* tetragonal LaNiO₂ (space group P4/mmm): GGA-PBEsol volume 12.7 Å³/atom
* rock-salt CrN, geometry optimized with r2SCAN: CAM-B3LYP calculated energy band gap 4.17 eV